Computed values

With GGA-PBEsol, we obtain for chromium replacing aluminum (CrAl) in AlAs (aluminium arsenide) (charge -1, 4 unpaired electrons) (remark: from a small supercell, whose images affect the defect strongly; sensitive to a small gap between the defect's levels) a force constant k of the Cr–As stretch (4 nearest As atoms) of 5.9 eV/Å².